HSE gives Ir₂LaCa in Fm3̄m a lowest ω_opt(Γ) (< 0 if imaginary) of 84.46 cm⁻¹.
r²SCAN predicts that InKC₂O₆ in R3̄ (-0.8% isotropic strain within the (0001) plane) has a lowest ω_opt(Γ) (< 0 if imaginary) of 103.9 cm⁻¹, a mean electronic dielectric constant ε∞ of 2.608, an isotropically averaged refractive index n(λ → ∞) of 1.615 and a ne − no of -0.217.
r²SCAN gives ZrTi3Sb2P2 in P3m1 a lowest ω_opt(Γ) (< 0 if imaginary) of 95.81 cm⁻¹.
r²SCAN predicts that ZnFe₂Y₃ in P4/mmm (remark: doubtful: it relaxed to a cell whose proportions differ from the given one's by over 8%) has a lowest ω_opt(Γ) (< 0 if imaginary) of 56.11 cm⁻¹.
r²SCAN predicts that D0a Ni₃Nb (+0.8% isotropic strain within the (010) plane) has a lowest ω_opt(Γ) (< 0 if imaginary) of 137.5 cm⁻¹.
GGA-PBEsol gives HgAs₂ in Fmmm a lowest ω_opt(Γ) (< 0 if imaginary) of 16.66 cm⁻¹.
HSE predicts that CoFe₂ in Fd3̄m (lattice parameters set to Fe₂Pd values) (remark: doubtful) has a lowest ω_opt(Γ) (< 0 if imaginary) of -186.2 cm⁻¹.
PET-MAD-S 1.6 (machine-learned potential) gives Nb₄AsP₃ in Pmm2 (-1.5% isotropic strain within the (001) plane) a lowest ω_opt(Γ) (< 0 if imaginary) of 81.18 cm⁻¹.
PET-OMat-S (machine-learned potential) gives MnP-type palladium monosilicide (-1.2% isotropic strain within the (100) plane) a lowest ω_opt(Γ) (< 0 if imaginary) of 82.11 cm⁻¹.
HSE gives SnCdPbS₃ in P3m1 a lowest ω_opt(Γ) (< 0 if imaginary) of 36.49 cm⁻¹.
r²SCAN gives HfPt2Si2 in I4/mmm a lowest ω_opt(Γ) (< 0 if imaginary) of -70.99 cm⁻¹.
r²SCAN gives Be₂SSe in P4̄m2 (under 8 GPa) a lowest ω_opt(Γ) (< 0 if imaginary) of 189.2 cm⁻¹, an average κL at room temperature of 115.3 W/m·K, a lattice contribution to the thermal conductivity normal to the c axis at room temperature of 127.9 W/m·K, a c-axis lattice thermal conductivity at room temperature of 90.22 W/m·K and a direction-averaged lattice contribution to the thermal conductivity at room temperature with every element isotopically pure of 166.5 W/m·K.
GGA-PBEsol gives Ga (gallium) in Cmcm (under 6 GPa) a lowest ω_opt(Γ) (< 0 if imaginary) of 57.54 cm⁻¹.
PBE0 predicts that CuAgCoBr4 in I-4 has a lowest ω_opt(Γ) (< 0 if imaginary) of 36.34 cm⁻¹.
PET-OMAD-S (machine-learned potential) predicts that Rb₄H₂ClBr in P2/m (under 6 GPa) has a lowest ω_opt(Γ) (< 0 if imaginary) of 21.98 cm⁻¹.
r²SCAN predicts that RuKSe₂ in R3m has a lowest ω_opt(Γ) (< 0 if imaginary) of 107.0 cm⁻¹.